Calculated properties

With DFT (r2SCAN), we obtain for monoclinic TiTa2W3 in P2/m a shortest W–X distance (X in the first shell) of 2.728 Å and a longest W–neighbour distance in the first coordination sphere of 3.238 Å.
Calculations on monoclinic HfWO4 in Pc with DFT-PBEsol yield a shortest W–X distance (X in the first shell) of 1.977 Å and a longest W–neighbour distance in the first coordination sphere of 2.161 Å.
Calculations on TaW3Si8 in C2/m with DFT-PBE yield a shortest W–X distance (X in the first shell) of 2.624 Å and a longest W–neighbour distance in the first coordination sphere of 2.665 Å.
With PBE+D3(BJ), we obtain for monoclinic ordered WSe0.25S1.75 in Cm a shortest W–X distance (X in the first shell) of 2.401 Å and a longest W–neighbour distance in the first coordination sphere of 2.529 Å.
With PBE+D3(BJ), we obtain for monoclinic WReSnSe6 in Cm a shortest W–X distance (X in the first shell) of 2.534 Å and a longest W–neighbour distance in the first coordination sphere of 2.629 Å.
With DFT-PBEsol, we obtain for monoclinic TaWMo2N2 in P2_1/m a shortest W–X distance (X in the first shell) of 2.158 Å and a longest W–neighbour distance in the first coordination sphere of 2.214 Å.
Calculations on monoclinic Sr2ZnWO6 with DFT-PBEsol yield a shortest W–X distance (X in the first shell) of 1.925 Å and a longest W–neighbour distance in the first coordination sphere of 1.927 Å.
With DFT-PBE, we obtain for α-WO3 in P4/nmm (biaxially strained by -3% in the (110) plane, cell otherwise fixed) (remark: doubtful) a shortest W–X distance (X in the first shell) of 1.752 Å.